Within r2SCAN+rVV10, a surface Mo atom (bonded to O and 10 Mo, and to N of the adsorbate; 1.1 Å below the adsorbate-free surface's top heavy atom) beside reacted SiH3(NMe2) (split into C2H8NSi (on Mo and O) and H (on Mo)) on Mo(110) slab with a p(2×1) array of O adatoms in threefold-coordinated hollows (½ monolayer) (surface coverage 0.89 nm⁻²) (remark: other products may be lower) is found to have an interatomic distance between bonded Mo and O atoms of 2.37 Å, a d_min(Mo–Mo) of 2.53 Å, a longest Mo–Mo bond length of 3.29 Å and a Mo(surface)-N(adsorbate) bond distance of 2.63 Å.